Calculated properties

Sc₄MnZn (P1̄) by r²SCAN -> hull distance 67 meV atom⁻¹, N(E_F) 0.90 per eV per atom, γ_band 12.78 mJ/(mol K²)
FeNi₂Pd₉ (P4/mmm) by r²SCAN -> hull distance 41 meV atom⁻¹, N(E_F) 0.89 per eV per atom, γ_band 25.2 mJ/(mol K²)
Sr2VO4 (C2/m) by r²SCAN+U -> hull distance 0.0 meV atom⁻¹, density 5.21 g/cc
K₂CeThTe₄ (P2/m) by r²SCAN+rVV10 -> hull distance 25 meV atom⁻¹
In₈Bi (I4/mmm) by r²SCAN -> hull distance 73 meV atom⁻¹
Nb₂VMn₃ (P6₃/mmc) by r²SCAN -> hull distance 16 meV atom⁻¹
La₂CoNi₃As₄ (P4̄m2) by r²SCAN -> hull distance 14 meV atom⁻¹
CaLaZn (I4mm) by r²SCAN -> hull distance 36 meV atom⁻¹, N(E_F) 0.72 per eV per atom, γ_band 5.10 mJ/(mol K²)
Ca₃Ni₆Si₂ (Im3̄m) by r²SCAN -> hull distance 36 meV atom⁻¹, cohesion energy 4.35 eV atom⁻¹, N(E_F) 0.47 per eV per atom, γ_band 12.1 mJ/(mol K²)
V₃GaAl (C2/m) by r²SCAN -> hull distance 53 meV atom⁻¹
C₃₁H₂₄N₉O (P1) by r²SCAN+rVV10 -> hull distance 322 meV atom⁻¹, cohesion energy 5.15 eV atom⁻¹, density 1.35 g/cc
PbCrOsO₆ (P312) by r²SCAN -> hull distance 53 meV atom⁻¹
PbBiO2F (P3m1) by r²SCAN+rVV10 -> hull distance 34 meV atom⁻¹
Nb₃VMn₄ (P4/mmm) by r²SCAN -> hull distance 76 meV atom⁻¹
SrSbTe₂F (P4/nmm) by r²SCAN+rVV10 -> hull distance 36 meV atom⁻¹
UNb₃O₁₀ (Fddd) by r²SCAN+U -> hull distance 3 meV atom⁻¹
VZn₂ (I4/mmm) by r²SCAN -> hull distance 1 meV atom⁻¹
Sr₆Bi₂P (P2₁/c) by r²SCAN+rVV10 -> hull distance 79 meV atom⁻¹, cohesion energy 3.21 eV atom⁻¹, density 4.46 g/cc, SOC-corrected formation energy -0.943 eV atom⁻¹
CrCo₂Pt₉ (P4/mmm) by r²SCAN -> hull distance 3 meV atom⁻¹
Na₄U₃NpN₈ (R3̄m) by r²SCAN -> hull distance 7 meV atom⁻¹
Y₃Al₂ (P4₂/mnm) by r²SCAN -> hull distance 0.0 meV atom⁻¹, cohesion energy 4.31 eV atom⁻¹, N(E_F) 0.67 per eV per atom, γ_band 7.90 mJ/(mol K²), density 4.09 g/cc [measured: Y3Al2 (phase not stated): density = 4.101 g/cm³ (X-ray density)]
CaIn₇ (Fm3̄m) by r²SCAN -> hull distance 43 meV atom⁻¹
In₅Sn (C2/m) by r²SCAN -> hull distance 39 meV atom⁻¹
FeAl₂Si₂ (C2/m) by r²SCAN -> hull distance 57 meV atom⁻¹, N(E_F) 0.26 per eV per atom, γ_band 3.05 mJ/(mol K²), density 3.96 g/cc
Ni₃Mn₂V(PO₄)₆ (P1) by r²SCAN+U -> hull distance 118 meV atom⁻¹, density 3.56 g/cc
Sr₅Sn₂As (I4/mcm) by r²SCAN -> hull distance 78 meV atom⁻¹, cohesion energy 3.16 eV atom⁻¹, density 4.39 g/cc, SOC-corrected formation energy -0.867 eV atom⁻¹
CsHg(CO₃)₂ (C2/c) by r²SCAN -> hull distance 59 meV atom⁻¹
Na₃GdF₇ (P1) by r²SCAN -> hull distance 74 meV atom⁻¹, cohesion energy 4.38 eV atom⁻¹, density 3.87 g/cc
V2W2Al (C2/m) by r²SCAN -> hull distance 90 meV atom⁻¹
Cs₂Na₂USe₄ (C2/m) by r²SCAN+rVV10 -> hull distance 34 meV atom⁻¹
Ba₄IrPd (C2/c) by r²SCAN+rVV10 -> hull distance 61 meV atom⁻¹, cohesion energy 3.76 eV atom⁻¹, N(E_F) 0.51 per eV per atom, γ_band 7.20 mJ/(mol K²), density 5.56 g/cc
Ce₂VZnAs₂O₂ (P4̄m2) by r²SCAN -> hull distance 29 meV atom⁻¹, N(E_F) 0.47 per eV per atom, γ_band 8.80 mJ/(mol K²)